1. gas-phase reaction Ni(CO)3(NMe3) → Ni(CO)3 + NMe3: a collision-limit estimate on ωB97M-V//PBE0-D3(BJ) (remark: not checked against measurements; unsure, as CCSD(T) disagrees) log10 k_∞ (s⁻¹), upper bound, 200 °C 11.5, log10 k_∞ (s⁻¹), upper bound, 300 °C 12.8
2. gas-phase reaction IrCp(CO)(N2) → IrCp(CO) + N2: a collision-limit estimate on r2SCAN-D4//PBE0-D3(BJ) (remark: not checked against measurements; a ground state's spin is unsure) log10 k_∞ (s⁻¹), upper bound, 200 °C 2.2, log10 k_∞ (s⁻¹), upper bound, 300 °C 4.9, log10 k_∞ (s⁻¹), upper bound, 400 °C 6.8